Calculated properties

[r²SCAN+U] rock salt TmTe, 4f in valence: net magnetic moment = 0.5 μB/atom